| Crystal | System | Theory | Remark | Result |
|---|---|---|---|---|
| hydroxylated monoclinic HfO2(-111), with 2.3 terminal OH and 2.3 bridging OH per nm² | Cl atom (in Cl4Mo; bonded to Mo, and to Hf of the surface; Cl-Mo 2.50 Å, Cl-surface Hf 2.68 Å; one of 2 alike) of the adsorbed product of the step O-H* + MoCl5 → O-MoCl4* + HCl, coverage 0.76 per nm² | HSE06 ΔSCF on r2SCAN+rVV10 geometries | its lab check passed, but had no case like this; the product may have lower forms | Cl 2p3/2 binding energy (referenced to the vacuum level of the adsorbate-free surface, calibrated to one measured line) 203.77 eV |
| clean Ir(111) surface | Cl atom (bonded to Mo, and to Ir of the surface; Cl-Mo 2.57 Å, Cl-surface Ir 2.38 Å; one of 2 alike) of intact adsorbed MoOCl4, coverage 0.98 per nm² | r2SCAN ΔSCF on r2SCAN+rVV10 geometries | its lab check passed, but had no case like this; partly dissociated, with a bond stretched by over 18%; at best metastable, as a reacted form is lower | Cl 2p3/2 core-level binding energy (CLBE, Fermi-level reference, aligned to one measured peak) 198.01 eV |
| bare (010) surface of NiSi (space group Pnma, b < a and b < c) | Cl atom (bonded to Hf) of intact adsorbed HfCl4, coverage 0.89 per nm² | RPBE ΔSCF on r2SCAN+rVV10 geometries | its lab check passed, but had no case like this; the thin slab distorts; the surface is metastable, as it has a lower form | Cl 2p3/2 core-level binding energy (CLBE, Fermi-level reference, aligned to one measured peak) 198.82 eV |
| clean a-InGaZnO4 slab | Cl atom (bonded to B, and to Zn of the surface) of intact adsorbed BCl3, coverage 0.86 per nm² | HSE06 ΔSCF on r2SCAN+rVV10 geometries | its lab check passed, but had no case like this; one small patch, and a learned potential made the glass; partly dissociated, with a bond stretched by over 18%; at best metastable, as a reacted form is lower | Cl 2p3/2 binding energy (referenced to the vacuum level of the adsorbate-free surface, calibrated to one measured line) 205.20 eV |
| clean W(110) surface | Cl atom (bonded to Mo, and to 2 W of the surface) of intact adsorbed MoO2Cl2, coverage 0.88 per nm² | r2SCAN ΔSCF on r2SCAN+rVV10 geometries | its lab check passed, but had no case like this; partly dissociated, with a bond stretched by over 18%; at best metastable, as a reacted form is lower | Cl 2p3/2 core-level binding energy (CLBE, Fermi-level reference, aligned to one measured peak) 199.05 eV |
| bare wurtzite ZnO(10-10) | Cl atom (in ClMoO2; bonded to Mo, and to Zn of the surface) of the adsorbed product of the step MoO2Cl2 → MoO2Cl* + Cl*, coverage 0.75 per nm² | PBEsol ΔSCF on r2SCAN+rVV10 geometries | its lab check passed, but had no case like this; the product may have lower forms | Cl 2p3/2 binding energy (referenced to the vacuum level of the adsorbate-free surface, calibrated to one measured line) 204.30 eV |
| bare Rh(111) | Cl atom (in Cl4Mo; bonded to Mo, and to Rh of the surface; one of 2 alike) of the adsorbed product of the step MoCl5 → MoCl4* + Cl*, coverage 1.01 per nm² | PBEsol ΔSCF on r2SCAN+rVV10 geometries | its lab check passed, but had no case like this; the product may have lower forms | Cl 2p3/2 core-level binding energy (CLBE, Fermi-level reference, aligned to one measured peak) 198.49 eV |
| p(2×1)-O/Mo(110) (0.5 ML, threefold hollow) | Cl atom (in Cl3Ti; bonded to Ti, and to 2 Mo of the surface) of the adsorbed product of the step TiCl4 → TiCl3* + Cl*, coverage 0.89 per nm² | RPBE ΔSCF on r2SCAN+rVV10 geometries | its lab check passed, but had no case like this; the product may have lower forms | Cl 2p3/2 core-level binding energy (CLBE, Fermi-level reference, aligned to one measured peak) 198.71 eV |
| bare Si0.5Ge0.5(100), with buckled dimers (p(2×2)) | Cl atom (in ClMoO2; bonded to Mo) of reacted MoO2Cl2 (split into ClMoO2 (on Ge and Si) and Cl (on Si)), coverage 0.82 per nm² | HSE06 ΔSCF on r2SCAN+rVV10 geometries | its lab check passed, but had no case like this; one random arrangement of the alloy; other products may be lower; less sure, as electrons probably drifted into a level that the hole pulls down | Cl 2p3/2 binding energy (referenced to the vacuum level of the adsorbate-free surface, calibrated to one measured line) 204.00 eV |
| bare Ru(0001) | Cl atom (bonded to 3 Ru of the surface) of reacted HCl (split into Cl (on Ru) and H (on Ru)), coverage 0.99 per nm² | PBEsol ΔSCF on r2SCAN+rVV10 geometries | other products may be lower | Cl 2p3/2 core-level binding energy (CLBE, Fermi-level reference, aligned to one measured peak) 198.98 eV |
| hydroxylated α-Al2O3 (0001) facet with bridge-bonded OH at a surface concentration of 15.3/nm² | Cl atom (bonded to In; accepting an H bond from O; one of 3 alike) of intact adsorbed InCl3, coverage 0.73 per nm² | HSE06 ΔSCF on r2SCAN+rVV10 geometries | its lab check passed, but had no case like this | Cl 2p3/2 binding energy (referenced to the vacuum level of the adsorbate-free surface, calibrated to one measured line) 202.42 eV |
| amorphous SiO2 with a surface fluorine density of 4.1 nm⁻² | Cl atom (in BCl2; bonded to B; one of 2 alike) of reacted BCl3 (split into BCl2 (on O) and Cl (on Si)), coverage 0.69 per nm² | PBEsol ΔSCF on r2SCAN+rVV10 geometries | its lab check passed, but had no case like this; one small patch, and a learned potential made the glass; the surface is metastable, as it has a lower form; other products may be lower | Cl 2p3/2 binding energy (referenced to the vacuum level of the adsorbate-free surface, calibrated to one measured line) 206.26 eV |
| clean Co(0001) surface | Cl atom (bonded to Hf, and to Co of the surface; one of 2 alike) of intact adsorbed HfCl4, coverage 1.19 per nm² | PBEsol ΔSCF on r2SCAN+rVV10 geometries | its lab check passed, but had no case like this | Cl 2p3/2 core-level binding energy (CLBE, Fermi-level reference, aligned to one measured peak) 198.56 eV |
| H-covered Si(100)-p(2×1) with all dimers doubly occupied (one H per dimer Si) | Cl atom (in Cl2HMoO; bonded to Mo; one of 2 alike) of reacted MoO2Cl2 (split into Cl2HMoO (with H from the slab, on Si) and O (on Si)), coverage 0.85 per nm² | HSE06 ΔSCF on r2SCAN+rVV10 geometries | its lab check passed, but had no case like this; other products may be lower; less sure, as electrons probably drifted into a level that the hole pulls down | Cl 2p3/2 binding energy (referenced to the vacuum level of the adsorbate-free surface, calibrated to one measured line) 203.78 eV |
| bare Cu(111) | Cl atom (bonded to 3 Cu of the surface) of reacted POCl3 (split into Cl2OP (on Cu) and Cl (on Cu)), coverage 1.14 per nm² | r2SCAN ΔSCF on r2SCAN+rVV10 geometries | its lab check passed, but had no case like this; other products may be lower | Cl 2p3/2 core-level binding energy (CLBE, Fermi-level reference, aligned to one measured peak) 198.30 eV |
| Ge(100)-(2×1), with one OH and one H on each dimer, and every OH on the same side of the row | Cl atom (in ClMoO2; bonded to Mo) of the adsorbed product of the step O-H* + MoO2Cl2 → O-MoO2Cl* + HCl, coverage 0.78 per nm² | HSE06 ΔSCF on r2SCAN+rVV10 geometries | its lab check passed, but had no case like this; the product may have lower forms; less sure, as electrons probably drifted into a level that the hole pulls down | Cl 2p3/2 binding energy (referenced to the vacuum level of the adsorbate-free surface, calibrated to one measured line) 203.88 eV |
| bare β-Si3N4 (0001) surface | Cl atom (bonded to Si of the surface) of reacted BCl3 (split into BCl2 (on N and Si) and Cl (on Si)), coverage 0.67 per nm² | HSE06 ΔSCF on r2SCAN+rVV10 geometries | its lab check passed, but had no case like this; the surface is metastable, as it has a lower form; other products may be lower | Cl 2p3/2 binding energy (referenced to the vacuum level of the adsorbate-free surface, calibrated to one measured line) 205.16 eV |
| pristine NiAl(110) | Cl atom (bonded to Ga) of intact adsorbed GaCl3, coverage 1.08 per nm² | r2SCAN ΔSCF on r2SCAN+rVV10 geometries | its lab check passed, but had no case like this; at best metastable, as a reacted form is lower | Cl 2p3/2 core-level binding energy (CLBE, Fermi-level reference, aligned to one measured peak) 198.26 eV |
| uncovered (111) face of CoSi2 with a terminal silicon–cobalt–silicon trilayer | Cl atom (bonded to Si and Co of the surface) of reacted SiH2Cl2 (split into ClH2Si (on Co and Si) and Cl (on Co and Si)), coverage 0.91 per nm² | PBEsol ΔSCF on r2SCAN+rVV10 geometries | its lab check passed, but had no case like this; other products may be lower | Cl 2p3/2 core-level binding energy (CLBE, Fermi-level reference, aligned to one measured peak) 198.86 eV |
| pristine RuAl(110) | Cl atom (in Cl3Nb; bonded to Nb; Cl-Nb 2.33 Å) of reacted NbCl5 (split into Cl3Nb (on Al and Ru) and 2 × Cl (on Al and Ru)), coverage 1.00 per nm² | PBEsol ΔSCF on r2SCAN+rVV10 geometries | its lab check passed, but had no case like this; other products may be lower | Cl 2p3/2 core-level binding energy (CLBE, Fermi-level reference, aligned to one measured peak) 198.71 eV |
| AlN(0001) surface with three F atoms per four surface Al atoms | Cl atom (bonded to Al of the surface) of reacted AlMe2Cl (split into C2H6Al (on Al and F) and Cl (on Al)), coverage 1.00 per nm² | PBEsol ΔSCF on r2SCAN+rVV10 geometries | its lab check passed, but had no case like this; the slab has an unscreened polarization field; the slab's own field lowers the top's lines by roughly 0.55 eV against the substrate's; other products may be lower | Cl 2p3/2 binding energy (referenced to the vacuum level of the adsorbate-free surface, calibrated to one measured line) 204.66 eV |